Calculations on an ordered monolayer of the carboxylic acid C7HF5O2 (R-COOH → RCOO* + ½ H2, R = pentafluorophenyl) on clean Al(111) (2.9 × 10¹⁴ molecules/cm², 1 per cell) with r²SCAN+rVV10 on rev-vdW-DF2 geometries (remark: not checked against measurements; a thicker slab binds a little more weakly) yield a reaction energy per molecule (from the uncoated surface and the gas, negative if favourable) of -2.09 eV. With DFT-HSE06, we obtain for Er substituting for B in cubic BN a distance from the Er atom to its nearest neighbour, N (charge +1) of 1.93 Å, a displacement of the Er atom from the lattice site (charge +1) of 0.23 Å, a distance from the Er atom to its nearest neighbour, N (charge 0) of 1.95 Å and a displacement of the Er atom from the lattice site (charge 0) of 0.03 Å. With HSE06 on r²SCAN geometries, we obtain for GaAlAs2:Se (P-4m2, 6.25% of As sites, [Se] = 1.4×10²¹ cm⁻³) (ordered alloy supercell, periodic charge-neutral doping, pristine r2SCAN lattice constants, SOC not included) (remark: not checked against measurements; the sampled k-points may miss some valleys) a Fermi level above the conduction band edge (undoped host with as many electrons in jellium) of 0.505 eV. With LAK on r²SCAN geometries, we obtain for an H atom (of a hydroxyl; nearest O at 0.979 and 2.03 Å; its O has In at 2.25 Å (which has 5 O), In at 2.27 Å (5 O), In at 2.51 Å (7 O)) at interstitial H (charge +1; as a hydroxyl; nearest metals Zn at 2.5 Å, In at 2.5 Å, In at 2.8 Å, In at 2.9 Å and Ga at 2.9 Å) in amorphous multicomponent oxide with In, Ga and Zn cations in a mole ratio of 3:1:2 (remark: such values missed their lab check, which had only other elements; a learned potential made the glass) a quadrupole coupling C_Q of ²H of 0.258 MHz and a field-gradient asymmetry η of 0.05. With HSE06 ΔSCF on r²SCAN+rVV10 geometries, we obtain for a Ti atom (in C6H18N3Ti; bonded to 3 N, and to 3 N of the surface) of reacted Ti(NMe2)4 (split into C6H18N3Ti (on N and Si) and C2H6N (on Si)) on pristine (0001) facet of β-phase Si3N4 (surface coverage 0.67 nm⁻²) (remark: not checked against measurements; the surface is metastable, as it has a lower form; other products may be lower; less sure, as electrons probably drifted into a level that the hole pulls down; less sure for a transition metal in a compound) a core-level Ti 2p3/2 binding-energy shift (relative to Ti bonded to 4 N in gaseous Ti(NMe2)4) of 1.92 eV. Calculations on vacancy-assisted Pd migration in IrAl in No. 221 (substitutional on the Ir site, paired with V_Ir) with RPBE on r²SCAN geometries (remark: not checked against measurements) yield a solute-vacancy binding energy (positive if they attract) of -0.04 eV. Calculations on the reaction O-Sn(NMe2)3* → O-Sn(NMe2)(NMeCH2)* + HNMe2 (hydrogen transfer between ligands; following O-H* + Sn(NMe2)4 → O-Sn(NMe2)3* + HNMe2; the grafted Sn is bonded to one O and one OH of the surface) on hydroxylated rutile-phase SnO2(110) bearing 4.7 terminal and 4.7 bridging OH groups per nm² (cell cross-section 1.29 nm² parallel to the surface) with r²SCAN+rVV10 (remark: not checked against measurements; a structure isn't fully relaxed; sensitive to the slab's thickness; the starting surface has a lower form) yield a reaction energy (to the separated products, at the best site found) of 2.02 eV. With DFT-HSE06, we obtain for a Si substitutional on As adjacent to a B-site vacancy (SiAs–VB) in cubic BAs (lowest-energy configuration for each charge state) (remark: not checked against measurements) a relaxation volume (charge -1, Fermi level at the valence band top) of -3.5 Å³, a relaxation volume (charge -1, Fermi level at the conduction band bottom) of -2.4 Å³, a slope of the formation energy with tensile biaxial strain in the (001) plane (charge -1, Fermi level at the valence band top, minimum over orientations) of 11 meV/%, a slope of the formation energy with tensile biaxial strain in the (001) plane (charge -1, Fermi level at the valence band top, maximum over orientations) of 122 meV/%, a slope of the formation energy with tensile strain under uniaxial stress along [110] (charge -1, Fermi level at the valence band top, minimum over orientations) of -41 meV/% and a slope of the formation energy with tensile strain under uniaxial stress along [110] (charge -1, Fermi level at the valence band top, maximum over orientations) of 80 meV/%. With DFT-r2SCAN, we obtain for heavily magnesium-doped GaSb (F-43m, 1.1×10²¹ dopant atoms/cm³ on 6.25% of the gallium sites) (regular array of uncharged dopant atoms, r2SCAN+rVV10-optimized cell of the undoped host, spin-orbit effects omitted) (remark: not checked against measurements) a Fermi level below the valence band edge (undoped host with as many holes in jellium) of 0.385 eV. Calculations on interstitial P (P_{i}) in ordered AlSb0.75As0.25 in No. 215 (chemically ordered alloy) with G0W0@r²SCAN + r²SCAN+rVV10 relaxation energies (remark: a lower state may be missing; the guest may have taken a host atom's site; spin-orbit coupling matters here, and is left out; a charge may not be stable; not converged with the cell's size; not checked against measurements) yield a transition level above valence band (+3/+1) of 0.18 eV. Calculations on a Ga atom (neighbours O at 1.91, 1.95, 2.00 and 2.06 Å; H at 1.67 Å; nearest metal Zn at 2.90 Å; 1.67 Å from the defect) at an O vacancy holding two H (charge +2; as one H on metal and a hydroxyl; the missing O was bonded to 1 In, 1 Ga and 1 Zn; nearest metals Zn at 1.9 Å, Ga at 2.1 Å, In at 2.9 Å, Ga at 3.3 Å and Ga at 3.3 Å) in amorphous In-Ga-Zn oxide (In:Ga:Zn = 1:2:1) with DFT-r2SCAN (remark: such values missed their lab check; a learned potential made the glass) yield a quadrupole coupling C_Q of ⁷¹Ga of -9.3 MHz and a field-gradient asymmetry η of 0.43. With DFT-r2SCAN, we obtain for an In atom (bonded to 6 O; 3.64 Å from the defect) at interstitial H (charge -1; as H on metal; nearest metals In at 2.0 Å, In at 2.0 Å, Ga at 3.0 Å, Ga at 3.2 Å and In at 3.5 Å) in amorphous In-Ga oxide (In:Ga = 2:1) (remark: such values missed their lab check, which had only other elements; a learned potential made the glass; usually not the lowest form at this charge; includes a lasting rearrangement of the glass) a quadrupole coupling C_Q of ¹¹⁵In of 93 MHz and a field-gradient asymmetry η of 0.88. Calculations on a N substitutional on O adjacent to a Zn substitutional on In (NO–ZnIn) in cubic In2O3 (charge +3, C1 symmetry, local vibrational mode: the 2nd highest of 3, an asymmetric O-N-O stretch) with RPBE at r²SCAN's lattice (remark: its lab check passed, but had no case like this) yield a harmonic wavenumber of 906 cm-1. With HSE06 on r²SCAN geometries, we obtain for a Ga atom (bonded to 4 O; 3.56 Å from the defect) at interstitial H (charge -1; as a hydroxyl; nearest metals Ga at 2.4 Å, Ga at 2.5 Å, Ga at 2.7 Å, Ga at 2.8 Å and In at 3.2 Å) in amorphous In-Ga mixed oxide with a molar In-to-Ga ratio of 1:2 (remark: such values missed their lab check; a learned potential made the glass; it may ionize in a larger cell; metals trap two of the electrons, and in HSE06 such forms are almost never as stable as charge +1) a quadrupole coupling C_Q of ⁷¹Ga of -28.9 MHz. With DFT-HSE06, we obtain for Mg on Ti's site next to a vacancy of O in rutile TiO2 in P42/mnm (charge +1, spin 1/2, about C1 symmetry, nucleus: O with 2 Ti at 1.99 to 2.24 Å and 1 Mg at 2.00 Å, with the most spin) (remark: this charge is never the stable one) a principal ¹⁷O hyperfine value (smallest in size) of 76.4 MHz, a principal ¹⁷O hyperfine value (middle in size) of 79.3 MHz, a principal ¹⁷O hyperfine value (largest in size) of -309 MHz and a core-polarization part of the isotropic ¹⁷O hyperfine coupling of 111 MHz. Calculations on an O atom (bonded to 1 In and 2 Ga at 1.81 to 2.10 Å) in amorphous In-Ga oxide (In:Ga = 1:5) (defect-free, quenched sample 7) with LAK on r²SCAN geometries (remark: such values missed their lab check; a learned potential made the glass) yield a quadrupole coupling C_Q of ¹⁷O of 4.54 MHz. Calculations on the Si-N cleavage reaction in silicon nitride wet etching by aqueous H2PO4⁻ (model cluster Si(NHSiH3)(OH)2-NHSiH3) (microsolvated by 3 extra waters, 1 mol/L etchant, associative route) with r²SCAN-D4/SMD//B3LYP-D4 (remark: this method missed its lab check; ωB97M-V's Si-N barriers are far below those from measured etch rates) yield a Gibbs energy barrier at 25 °C (largest rise from the reactants or any minimum reached first) of 50.8 kJ/mol and a log10 of the Eyring rate per bond in s⁻¹ (25 °C, 1 mol/L of etchant) of 3.9. With transition-state theory on r²SCAN+rVV10, we obtain for the reaction Si-O + H2S → Si-SH + H-O of one molecule with one Si-O bond in porous organosilicate glass (SiCOH) with two methyl groups to three Si (modelled as Si27C18O45H54) (at one 1.61 Å bond picked as typical, with the attacked Si bonded to 4 O, and the leaving O to 2 Si at an angle of 149° to the bond) (remark: not checked against measurements; the glass is a bond-switching model; rough, as the saddle's unstable mode wasn't resolved; no tunnelling or back reaction) a log10 of the prefactor in s⁻¹ (including the zero-point term, 900 °C) of 10.7. Calculations on B on Si's site next to interstitial H in HfSiO4 in I41/amd (charge 0) with DFT-r2SCAN (remark: such values missed their lab check) yield an initial-state O 1s binding-energy shift from the perfect crystal (one atom 3.1 Å from the defect's centre) of -0.02 eV, an initial-state Si 2p binding-energy shift from the perfect crystal (one atom 3.1 Å from the defect's centre) of 0.05 eV, an initial-state O 1s binding-energy shift from the perfect crystal (one atom 3.7 Å from the defect's centre) of -0.07 eV, an initial-state O 1s binding-energy shift from the perfect crystal (mean over 2 atoms 3.8 Å from the defect's centre) of -0.04 eV, an initial-state O 1s binding-energy shift from the perfect crystal (one atom 4.0 Å from the defect's centre) of 0.10 eV and an initial-state O 1s binding-energy shift from the perfect crystal (one atom 5.0 Å from the defect's centre) of -0.09 eV. With binary-encounter-Bethe (BEB) theory on G0W0 levels//ωB97X-D3(BJ), we obtain for gaseous Zr(NCO)(NMe2)3 (name: tris(dimethylamido)(isocyanato)zirconium) (remark: not checked against measurements) an electron-impact ionization rate coefficient (Maxwellian electrons, kT = 2 eV) of 1.2e-15 m³/s, an electron-impact ionization rate coefficient (Maxwellian electrons, kT = 3 eV) of 8.2e-15 m³/s, an electron-impact ionization rate coefficient (Maxwellian electrons, kT = 5 eV) of 4.9e-14 m³/s and an electron-impact ionization rate coefficient (Maxwellian electrons, kT = 10 eV) of 2.5e-13 m³/s. Calculations on one Br atom on free-standing monolayer h-BN with a Stone–Wales defect (final site on arrival from beneath the relaxed defect, whose faces are inequivalent and one called upper) with r²SCAN+rVV10 (remark: bonds of the sheet break open; new bonds form within the sheet; the atom heals the defect) yield a calculated gap between the filled and empty levels at Γ (in a periodic sheet of 72 atoms) of 0.84 eV. With TASK, we obtain for Al on Ga's site near the interface of amorphous Al2O3 on amorphous InGaZnO4 (0.4 Å into the amorphous InGaZnO4 from interface 1, at a site bonded to 4 O) (remark: one site in one model; shallow levels aren't counted) a stable charge across the gap of amorphous InGaZnO4 of 0.00 e. With DFT-r2SCAN, we obtain for a free-standing 0.81 nm diameter [0001] nanowire of Pt2Al3 in P-3m1 (17 atoms per repeat, as Al10Pt7) a mean change in bond length on relaxing from the ideal cut of -1.7 % and a largest distance between nuclei across the wire of 7.0 Å. With DFT-r2SCAN, we obtain for a Ga atom (bonded to 5 O; 2.59 Å from the defect) at two interstitial H from a split H2 (charge 0; as one H on metal and a hydroxyl; the metals nearest to either H are Zn at 1.6 Å, Ga at 2.4 Å, Zn at 2.5 Å, Ga at 2.6 Å and Zn at 2.7 Å) in InGaZnO4 (amorphous, low density, 5.53 g/cm³) (remark: not checked against measurements; a learned potential made the glass; with the core hole its sign may differ) an initial-state Ga 1s binding-energy shift (relative to its element's mean in the defect-free film) of 0.14 eV and an initial-state Ga 1s binding-energy shift (relative to the same atom without the defect) of 0.33 eV. Calculations on VSi2 in No. 180 (C40 phase, under uniaxial tensile stress along [0001]) with DFT-r2SCAN (remark: run without spin, though a magnetic state lies lower at the highest stress) yield a stiffness of the softest long-wavelength acoustic wave (at 17.5% tensile strain) of 30.9 GPa. Calculations on the vacancy adjacent to interstitial F (V_{Ge}–F_{i}) in Ge (at the measured lattice, charge 0, spin 1/2, about Cs symmetry, nucleus: Ge with 4 Ge at 2.44 to 2.47 Å, 6.08 Å from the atom with the most spin, mean of 2 alike) with DFT-HSE06 (remark: sensitive to the k-mesh; the isotropic part lacks core polarization) yield a principal ⁷³Ge hyperfine value (smallest in size) of -14.6 MHz, a principal ⁷³Ge hyperfine value (middle in size) of -14.8 MHz and a principal ⁷³Ge hyperfine value (largest in size) of -16.8 MHz. Calculations on a surface Ga atom (bonded to 3 As, and to Cl of the adsorbate; 0.5 Å below the adsorbate-free surface's top heavy atom) beside intact adsorbed ZrCl4 on bare GaAs(110) (coverage 0.74 per nm²) with r²SCAN ΔSCF on r²SCAN+rVV10 geometries (remark: its lab check passed, but had no case like this) yield a core-level Ga 2p3/2 binding-energy shift (relative to the substrate's own line) of 0.22 eV, an initial-state part of the Ga 2p3/2 shift (relative to the substrate's own line) of -0.04 eV and a final-state (screening) part of the Ga 2p3/2 shift (relative to the substrate's own line) of 0.26 eV. Calculations on the aqueous cleavage of the Ge-Ge bond of Ge(GeH3)3-GeH3 (a cluster model of germanium) by NH2O⁻ (3 further explicit waters, etchant at 1 mol/L, direct path with no adduct) with r²SCAN-D4/SMD//B3LYP-D4 (remark: this method missed its lab check; the change with temperature is unreliable; ωB97M-V's barriers for Ge and SiGe are far above those from measured etch rates) yield a log10 of the Eyring rate per bond in s⁻¹ (80 °C, 1 mol/L of etchant) of -6.8. With DFT-r2SCAN, we obtain for a Zn atom (bonded to 4 O; 3.66 Å from the defect) at an O vacancy holding one H (charge +1; as H on metal; the missing O was bonded to 1 Ga and 3 Zn; nearest metals Ga at 1.9 Å, Zn at 2.1 Å, Zn at 2.7 Å, Ga at 2.8 Å and Zn at 3.1 Å) in amorphous Ga-Zn mixed oxide with a molar Ga-to-Zn ratio of 1:1 (remark: such values missed their lab check; a learned potential made the glass; the sign means little, as η is near 1) a quadrupole coupling C_Q of ⁶⁷Zn of 14.7 MHz and a field-gradient asymmetry η of 0.91. With r²SCAN + Kubo-Greenwood on PBEsol geometries, we obtain for anti-site disordering in CaSi2 in No. 166 (direction-averaged, atomic motion neglected, long-range order 0.75, ordered limit 1, random limit 0) (remark: not checked against measurements; over 15% unsure, as the sampled cells differ; the true value may be far higher, owing to localization; functionals differ widely on it; the lattice partly rebuilt itself on relaxing) a residual resistivity of 775 μΩ cm. With DFT-HSE06, we obtain for a Mn substitutional on Ga adjacent to interstitial H (Mn_{Ga}–H_{i}) in GaN (lowest-energy configuration for each charge state) (remark: not checked against measurements) a lowest principal value of the elastic dipole (positive if it expands the crystal) (charge +1, Fermi level at the valence band top) of 4.7 eV, a middle principal value of the elastic dipole (positive if it expands the crystal) (charge +1, Fermi level at the valence band top) of 10.8 eV and a highest principal value of the elastic dipole (positive if it expands the crystal) (charge +1, Fermi level at the valence band top) of 12.2 eV. Calculations on the Sc_Hf defect in a Mo(110)/monoclinic HfO2(010)/Mo(110) capacitor (O excess of 5.6 nm⁻²) (N = 9.4×10¹³ cm⁻², m-HfO2 site coordinated to 7 O, 3.2 Å from the electrode's outermost plane at interface 1) with LAK (remark: one site in one model; another form of the defect shifts it differently; only its sign was checked against measurements) yield a shift of the electron barrier (positive if the effective work function rises) of 0.21 eV.